Computed values

Cd4SSe3 (Pmn21); r2SCAN meta-GGA; enthalpy of formation -0.78 eV/atom
TaTi5N6 (P-3m1, trigonal); vdW-DF3-opt1; density of states within about 0.4 eV of the Fermi energy 0.430 states/eV per atom